DD-PBE0 on HSE06 geometries predicts that Al on Ga's site next to Li on Ga's site in wurtzite GaN in P63mc (charge -1, spin 1/2, about C1 symmetry, nucleus: Ga with 4 N at 1.93 to 1.96 Å, 1.94 Å from the atom with the most spin, the lower in isotropic coupling's size of 2 such) (remark: the isotropic part lacks core polarization) has an isotropic hf interaction constant a of ⁶⁹Ga of -88.4 MHz and an anisotropic part (A∥ − a_iso)/2 of the ⁶⁹Ga hyperfine interaction of 0.58 MHz.

DD-r2SCAN gives Fe(Si) in β-silicon carbide (net spin 2 μB at charge +2 and 1 μB at charge +1) (remark: the spin is unsure; such values missed their lab check) a relaxation energy in charge state +2, from the equilibrium geometry of charge state +1 of 0.17 eV, a Huang–Rhys factor in charge state +2, starting from the geometry of charge state +1 of 2.2, an effective vibrational quantum ħΩ at charge +2 along the generalized coordinate Q between charge states +2 and +1 of 60 meV, a relaxation energy in charge state +1, from the equilibrium geometry of charge state +2 of 0.18 eV, a Huang–Rhys factor in charge state +1, starting from the geometry of charge state +2 of 2.3 and an effective vibrational quantum ħΩ at charge +1 along the generalized coordinate Q between charge states +2 and +1 of 62 meV.

r2SCAN molecular dynamics predicts that one impact of a neutral 25 eV He atom on Si(100)-(2×1) surface with all dimers doubly occupied by Cl (one per dimer atom) (incident along the normal, aimed at a point 0.1 Å from the highest Si atom, on a line that passes 0.75 Å from Cl 1.9 Å above the top and 0.10 Å from Si at the top, slab at 0 K, depths below the host's highest atom, negative above it) (remark: one trajectory, not a mean) has a r(projectile–nearest atom) at t = 61.6 fs of 3.02 Å.

PBEsol ΔSCF on r2SCAN+rVV10 geometries gives a surface Al atom (bonded to 3 O, and to N of the adsorbate; 0.4 Å above the adsorbate-free surface's top heavy atom; one of 3 alike) beside intact adsorbed Al(NMe2)3 on bare α-Al2O3(0001) (coverage 0.73 per nm²) (remark: its lab check passed, but had no case like this; partly dissociated, with a bond stretched by over 18%; its calibration, in a metal, may not carry over) an Al 2p3/2 binding energy (referenced to the vacuum level of the adsorbate-free surface, calibrated to one measured line) of 78.24 eV.

r2SCAN + harmonic transition-state theory gives V_O near the a-La2O3/a-HfO2 interface (2.3 Å into the amorphous HfO2 from interface 1, total charge +1, reaction: H in the O vacancy → the vacancy + H on a nearby anion) (remark: one path at one site in one model; only H's modes are counted, with one too many at the saddle; no tunnelling; not checked against measurements) a H/D KIE for the forward step at 125 °C of 0.5, a H/D KIE for the forward step at 400 °C of 0.7, a hydrogen/deuterium rate ratio of the back reaction at 125 °C of 1.1 and a hydrogen/deuterium rate ratio of the back reaction at 400 °C of 1.0.

DD-RSH-CAM gives Ba on B's site in BN in F-43m (remark: this charge state isn't settled) a d_min(Ba–N), q = -1 of 2.08 Å and a Ba displacement from the ideal lattice site, charge state -1 of 0.02 Å.

DFT (r2SCAN) predicts that dititanium nitride (Ti2N) in No. 136 (anti-rutile-type structure, in shear on (010) along [001], other stresses relaxed) has a d(Ti–N) of the most stretched bond at shear strain γ = 0% of 2.072 Å, a d(Ti–N) of the most stretched bond at shear strain γ = 1.4% of 2.080 Å, a d(Ti–N) of the most stretched bond at shear strain γ = 3.5% of 2.092 Å, a d(Ti–N) of the most stretched bond at shear strain γ = 7% of 2.113 Å, a d(Ti–N) of the most stretched bond at shear strain γ = 10.5% of 2.135 Å and a d(Ti–N) of the most stretched bond at shear strain γ = 14% of 2.154 Å.

PBEsol on rescaled r2SCAN geometries predicts that a free-standing 0.46 nm diameter [0001] nanowire of ditantalum nitride (Ta2N) in No. 164 (6 atoms per repeat, as Ta4N2, 300 K, current along the wire) (remark: not checked against measurements) has a ballistic Landauer conductance of 1.68 G₀, a specific ballistic conductance Gb/A of 0.802 ×10¹⁵ S/m², a ballistic G/A as a fraction of the bulk value of 0.880, a CRTA conductivity divided by the bulk value at identical τ of 0.545 and a percentage of ballistic conductance carried by majority-spin electrons of 70 %.

B3LYP-D4/C-PCM gives Int2 (Ge(OH)3-OGe(OH)3 + HF, Ge–O cleavage, GeO2 cluster model, aq.) (2 further explicit waters, etchant at 1 mol/L, associative path; at this point: adduct) a Ge–O distance to the leaving group of 2.014 Å, a Ge–F distance to the incoming group of 1.837 Å and an angle between the newly bound group and the leaving group at the reaction center of 179 degrees.

CCSD(T)//ωB97X-D3(BJ) predicts that the gas-phase dissociative electron attachment e⁻ + SbPhCl2 → SbPhCl⁻ + Cl (remark: not checked against measurements) has a thermodynamic threshold (T = 0 K) of 1.63 eV.

ωB97M-V/SMD//B3LYP-D4 gives the second transition state in the aqueous oxidation of the Si-Si bond of SiH2(OH)-SiH3 (a cluster model of silicon) by H2O2 with HF (3 further explicit waters, etchant at 1 mol/L, its parts already together, multistep oxidation; at this point: Si-O forms, Si-Si breaks, O-O breaks and 2 H transfers) a Wiberg bond index of the Si–Si bond to the leaving group of 0.74, a central Si atomic charge (IAO) of 1.02 e and an IAO charge on the leaving Si of 0.33 e.

HSE06 ΔSCF gives a Hf atom (bonded to 8 O at 2.05 to 2.60 Å; 3.3 Å from the defect's centre; 1.4 Å into the monoclinic HfO2 from the interface) at an O vacancy with added N (charge +2; spin moment 1 μB; 0.3 Å into the amorphous SiO2 from the interface) in a stack of monoclinic HfO2(001) on amorphous SiO2 (remark: atoms' shifts narrowly missed their lab check; one small model of the interface; the mean of any spin-split line; includes a wider rearrangement of the stack; atoms move off their sites; the frozen core made Hf's shifts 21% too large in test molecules) a XPS binding-energy shift of Hf 4f from the same atom's defect-free value of 0.80 eV.

PBEsol + harmonic transition-state theory on rescaled r2SCAN geometries and vibrations gives C(i) diffusion in zirconium diboride (ZrB2) in No. 191 (on the way C takes a site of B and pushes that atom out, in the slowest direction, along [001]) (remark: not checked against measurements; most of the impurity would be trapped at vacancies, so a measured diffusivity would be lower) a common logarithm of the diffusion constant in m² s⁻¹ at 100 °C of -35.9, a common logarithm of the diffusion constant in m² s⁻¹ at 400 °C of -22.5, a common logarithm of the diffusion constant in m² s⁻¹ at 800 °C of -16.2, a diffusion activation energy Q (from the slope of the Arrhenius plot at 400 °C) of 2.24 eV and a log10 D0 (D0 in m²/s, T = 400 °C) of -5.7.

PBEsol ΔSCF on r2SCAN+rVV10 geometries predicts that a surface O atom (bonded to H and Zr; accepting an H bond from N; 0.4 Å above the adsorbate-free surface's top heavy atom) beside intact adsorbed BuNH2 on OH-terminated m-ZrO2(-111) (4.5 bridging OH nm⁻²) (coverage 0.75 per nm²) (remark: its lab check passed, but had no case like this; a bond of the surface opens) has an O 1s binding energy (referenced to the vacuum level of the adsorbate-free surface, calibrated to one measured line) of 535.63 eV and an O 1s binding energy shift relative to the substrate peak of 0.80 eV.

r2SCAN ΔSCF on r2SCAN+rVV10 geometries predicts that an F atom (no bond to the surface; accepting an H bond from O) of reacted NF3 (split into FNO (with O from the slab, with no bond to the surface) and 2 × F (on Hf)) on hydroxylated monoclinic HfO2(-111), with 2.3 terminal OH, 2.3 bridging OH and 2.3 H2O per nm² (coverage 0.76 per nm²) (remark: not checked against measurements; other products may be lower; less sure, as electrons probably drifted into a level that the hole pulls down; a charge-transfer final state, so the main line may lie higher) has a F 1s BE shift (reference: F attached to N in NF3 vapor) of -6.20 eV and a F 1s BE shift due to final-state effects, referenced to F bound to N in NF3 vapor of -2.72 eV.

optB86b-vdW on r2SCAN geometries gives Ag migration by the vacancy mechanism in RuSi in Pm-3m (on Ru's site, paired with a vacancy of Ru) (remark: not checked against measurements; an upper bound; activation energies built on it missed their lab check) a migration barrier in all three dimensions of 3.52 eV and a highest saddle-point energy for solute jumps, relative to the most stable solute–vacancy pair of 1.66 eV.

B3LYP-D4/C-PCM with no outer waters predicts that the water-solvated [RuO(SO4)(H2O)4] complex (octahedral, triplet, ligand bound by 1 sulfuryl O; ligand, in any protonation state: sulfate) has a bond distance d(O–H) for the H with the most positive atomic charge of 0.974 Å, a vibrational ZPE of 323.2 kJ mol⁻¹ and a number of atoms directly bonded to the ruthenium atom of 6.

RPBE at r2SCAN's lattice predicts that the Mg(Ti)–H(i) complex in antiferrodistortive strontium titanium oxide (charge -1, Cs symmetry) (remark: the perfect host has unstable modes in r2SCAN) has a d(H–O) at the defect of 0.980 Å, a H...O separation between the hydrogen of the defect and the closest acceptor it points towards of 1.853 Å and a mean Mg–O distance (defect Mg to 4 O neighbours) of 2.000 Å.

DD-PBE0 on HSE06 geometries gives the Al(C)–Be(C) complex in diamond (carbon) (charge +1, spin 1, about C3v symmetry, nucleus: Be with 6 C at 1.66 to 1.85 Å and 1 Al at 1.94 Å, part of the defect, 3.46 Å from the atom with the most spin) a ⁹Be isotropic hyperfine interaction constant a of 0.67 MHz, an axial component b of the beryllium-9 hyperfine tensor (A∥ = A_iso + 2b) of 0.07 MHz, a quadrupole interaction constant eQV_zz/h for ⁹Be of 1.15 MHz and an integrated spin magnetization in the atom's Voronoi volume of 0.017 electrons.

PBEsol on r2SCAN geometries gives Y(Al) in platinum dialuminide (PtAl2) in No. 225 (remark: not checked against measurements; may not be converged with the cell's size) a defect formation energy of dissolved Y, chemical potentials fixed by bulk Y and bulk Al of 0.52 eV.

r2SCAN+rVV10//rev-vdW-DF2 predicts that adsorbed SiH3SiH2 on Mo(321) with preadsorbed F at 10.8 atoms/nm² (1.11 nm² cell) (remark: the same calculation in rev-vdW-DF2 missed its lab check on clean surfaces; an adsorbed state may be short-lived) has a formation energy (reference species: SiH4(g), H2(g)) of -1.05 eV.

ωB97M-V/SMD//B3LYP-D4 gives the aqueous cleavage of the Si-O bond of Si(OH)2F-OH by F⁻ with NH4⁺ (3 further explicit waters, etchant at 1 mol/L, its parts already together, associative path) (remark: this method missed its lab check) an Eel(reactant complex) − Eel(separated reactants) of -63.4 kJ mol⁻¹, an electronic energy of the first transition state (Si-F bond formation) relative to the separated reactants of -45.2 kJ mol⁻¹, an electronic energy of the first intermediate (adduct) relative to the separated reactants of -78.1 kJ mol⁻¹, an Eel(TS2, 2 H transfers) − Eel(separated reactants) of -11.9 kJ mol⁻¹, a ΔEel(TS3, Si–O cleavage + H transfer) vs. separated reactants of -14.2 kJ mol⁻¹ and an electronic energy of the product complex relative to the isolated reactants of -48.6 kJ mol⁻¹.

transition-state theory on PBEsol gives a lone Pd adatom at a square-microfaceted A step on Rh(111) (remark: the same calculation in r2SCAN+rVV10 missed its lab check on barriers) a terrace site-to-site jump frequency per path at 25 °C of 9.4e+09 s⁻¹ and a terrace site-to-site jump frequency per path at 100 °C of 2.6e+10 s⁻¹.

PW6B95-D3(BJ)//ωB97X-D3(BJ) gives the gas-phase protolysis GeClI3 + HI → GeI4 + HCl (remark: the same calculation in ωB97M-V missed its lab check on activation energies) an activation enthalpy ΔH‡ at 298 K for the singlet pathway from isolated reactants of 127.3 kJ mol⁻¹.

rev-vdW-DF2 gives Al(MeCp)Cl adsorbed on Al-terminated D023-ZrAl3(110) a smallest bond length between Al of the adsorbate and Zr of the surface of 2.71 Å, a d_min(Al_ads-Al_surf) of 2.83 Å, a smallest bond length between Cl of the adsorbate and Al of the surface of 2.41 Å, a longest C-C bond length in the adsorbate of 1.49 Å, a longest intra-adsorbate Al-C bond length of 2.44 Å and an Al–Cl bond length in the adsorbate of 2.39 Å.

hybrid DFT (HSE06) gives near-interface C_O in an a-SiO2/a-InGaZnO4 stack (2.5 Å into the amorphous InGaZnO4 from interface 2) (remark: one site in one model; the glass itself may hold the carrier; includes a wider rearrangement of the stack; an unsure charge correction; this method missed its lab check) a (+6/+4) charge transition level above the a-InGaZnO4 VBM of 2.15 eV.

LAK on r2SCAN geometries predicts that an O atom (bonded to 1 In and 3 Zn; 3.51 Å from the defect) at interstitial H (charge -1; as a hydroxyl; nearest metals Zn at 2.4 Å, Zn at 2.5 Å, In at 2.7 Å, In at 2.9 Å and In at 3.0 Å) in a-InGaZnO (In:Ga:Zn = 2:1:2) (remark: such values missed their lab check; a learned potential made the glass; it may ionize in a larger cell; metals trap two of the electrons, and in HSE06 such forms are almost never as stable as charge +1; includes a lasting rearrangement of the glass) has a ¹⁷O QCC (C_Q) of 2.66 MHz.

transition-state theory on r2SCAN+rVV10 gives the reaction NH2N(CH3)2(g) → NH2* + N(CH3)2* (dissociative adsorption; NH2 goes to the In rest atom and N(CH3)2 to the In adatom) at an adatom and the nearest rest atom (bare In and bare In) on clean InN(0001) with a 2×2 In-adatom reconstruction (1.30 nm² cell) (remark: this method missed its lab check on barriers; its electronic state is in doubt; the surface has already gained unpaired spins) a log10 k_ads→TS (k in s⁻¹) at 400 °C of 7.9, a log10 k_ads→TS (k in s⁻¹) at 550 °C of 9.0 and a log10 k_ads→TS (k in s⁻¹) at 700 °C of 9.7.

DFT (r2SCAN) predicts that an In atom (with a share of the trapped electrons; neighbours O at 2.11, 2.13, 2.26, 2.42 and 2.47 Å; nearest metal In at 2.79 Å; 2.28 Å from the defect) at an O vacancy holding one H (charge -1; as H on metal; the missing O was bonded to 3 In and 1 Zn; nearest metals In at 1.8 Å, In at 2.1 Å, Zn at 2.2 Å, In at 2.3 Å and Ga at 3.2 Å) in a-InGaZnO (In:Ga:Zn = 2:1:1) (remark: such values missed their lab check, which had only other elements; a learned potential made the glass; it may ionize in a larger cell; metals trap two of the electrons, and in HSE06 such forms are almost never as stable as charge +1) has a nuclear quadrupole interaction constant C_Q(¹¹⁵In) of -333 MHz and an EFG tensor asymmetry of 0.83.

r2SCAN on HSE06 geometries predicts that the F(O)–Ti(Mg) complex in magnesia (MgO) in No. 225 (charge 0, spin 3/2, about Cs symmetry, nucleus: O with 6 Mg at 2.09 to 2.11 Å, 3.58 Å from the atom with the most spin) has an e²qQ/h for ¹⁷O of 0.29 MHz and an integrated spin magnetization in the atom's Voronoi volume of 0.033 electrons.

RPBE gives ZrN in Fm-3m (under a constant hydrostatic tension of 2 GPa, in tension along [100], other stresses relaxed, stress and strain counted from the hydrostatic state) (remark: not checked against measurements; in r2SCAN an instability sets in before the peak) an ideal tensile strength σ_ideal at the first Cauchy stress maximum of 23.9 GPa and an engineering strain at the peak of the tensile stress–strain curve of 12.5 %.

RPBE//rev-vdW-DF2 predicts that Ru(acac)2(CO)2* → Ru(acac)(CO)2* + acac* on Ru(10-15)/CO (5.9 CO per nm²) (1.69 nm² cell, acac: acetylacetonate) (remark: any barrier to entering the layer is left out; DFT didn't follow the whole path) has an ETS − E(gas-phase reactant) of 2.56 eV.